At the HSE06 on r²SCAN geometries level, an In atom (bonded to 6 O at 2.12 to 2.52 Å) in InGaZnO4 in the amorphous state (defect-free, quenched sample 6) (remark: such values missed their lab check, which had only other elements; a learned potential made the glass) shows a C_Q(¹¹⁵In) of -193 MHz.